1. Pt3Cd (Cmmm), (110) surface: DFT (r2SCAN) surface energy σ 1.36 J m⁻²